Calculated properties

Task: estimate the r²SCAN result for the (112) surface of zirconium titanium antimonide ZrTiSb in No. 139.
Answer: surface energy 1.2 J/m²

Task: estimate the r²SCAN+rVV10 result for the (0001) surface of zirconium oxide Zr₃O in No. 167.
Answer: surface energy 2.2 J/m²

Q: What does r²SCAN give for the (11-2) surface of ordered Li₂Mg₀.₅Hg₀.₅ in No. 11?
A: The surface energy is 0.7 J/m².

Q: What does r²SCAN give for the (111) surface of hafnium vanadium nitride HfV₄₇N₂₄ in No. 8?
A: The surface energy is 2.8 J/m².